DFT results

elpasolite K$_2$LiAlF$_6$
functional: G0W0 from r²SCAN, before the exciton
calculated G0W0 band gap without excitonic effects: 13.03 eV

Hf1 N2 O4 Ta2 in C2/c
functional: PBE
magnetic moment: 0.00 μB per atom

Fe17 Hf2 in R$\bar{3}$m
functional: r2SCAN
theoretical density: 8.76 g/cm³
E$_{compound}$ − E$_{competing}$ phases: 79 meV/atom
atomisation energy per atom: 4.85 eV per atom
DOS at E$_F$: 0.56 per eV per atom

sodium lanthanum titanate in I$\bar{4}$2m
functional: HSE06
magnetic moment: 0.00 μB per atom

Ba1 O6 Ru2 in P$\bar{3}$1m
functional: r2SCAN
maximum on-site magnetic moment: 1.38 Bohr magnetons
magnetisation μ$_{0M}$: 0.00 T

O4 Pb5 S1 in P2$_1$/m
functional: r²SCAN+rVV10
theoretical density: 8.92 g/cm³
atomisation energy per atom: 4.12 eV per atom

La1 O4 Pt2 in I4$_1$/a
functional: PBE
formation enthalpy: -1.59 eV per atom

F6 Pb2 Zn1 in Imm2
functional: HSE06
formation enthalpy: -2.41 eV per atom

TlBa2NbO6 in R-3
functional: r²SCAN+rVV10
magnetic moment: 0.00 μB per atom

K1 Mn1 O2 in Pmma
functional: r²SCAN+U+rVV10
theoretical density: 4.06 g/cm³

F6 O1 Si2 in R$\bar{3}$
functional: r2SCAN
formation enthalpy: -3.32 eV per atom

CsNbCl6 in C2/c
functional: PBE
volume per atom: 33.5 Å^3/atom

Lu2O2Se in I4/mmm
functional: r2SCAN
theoretical density: 9.24 g/cm³
E$_{compound}$ − E$_{competing}$ phases: 66 meV/atom
atomisation energy per atom: 6.66 eV per atom

Li2 S2 V1 in P$\bar{3}$m1
functional: r²SCAN+rVV10
maximum on-site magnetic moment: 2.43 Bohr magnetons
magnetisation μ$_{0M}$: 0.00 T

Ni5 Sb1 in C2/m, double counting: fixed, kelvin: 600
functional: PBEsol+DMFT at 600 K with a fixed double counting, paramagnetic
DMFT gap in the paramagnetic phase: 0.0 eV
m*/m$_{band}$ (DMFT): 1.7
DMFT Sommerfeld coefficient per mole of formula units: 21.5 mJ/(mol K²)
max. long-lived local moment m$_z$ (DMFT, PM phase): 0.2 Bohr magnetons
maximum instantaneous local moment along a single axis (DMFT): 1.01 Bohr magnetons

Ag1 Bi1 Na2 in F$\bar{4}$3m, no spin
functional: r2SCAN
formation enthalpy: -0.31 eV per atom

Au1 In1 La1 in P$\bar{6}$2m
functional: PBE
magnetic moment: 0.00 μB per atom

Ba1 Hg2 O4 Sr1 in R$\bar{3}$m
functional: G0W0 from r²SCAN, before the exciton
calculated G0W0 band gap without excitonic effects: 4.63 eV

Cs2 H4 Pd1 in P4$_2$/mnm
functional: HSE06
calculated band-gap energy: 4.22 eV

Co1 Ge2 Mn2 in I4/mmm
functional: r2SCAN
volume per atom: 13.6 Å^3/atom

YAlTeO6 in P312
functional: HSE06
calculated band-gap energy: 5.67 eV

N3 P1 Si1 in Cc
functional: LDA
theoretical density: 3.03 g/cm³

Al1 Pd3 in Pm$\bar{3}$m
functional: r2SCAN
formation enthalpy: -0.60 eV per atom

Fe1 Hf1 O6 Sr2 in I$\bar{4}$c2
functional: r²SCAN+U
formation enthalpy: -2.97 eV per atom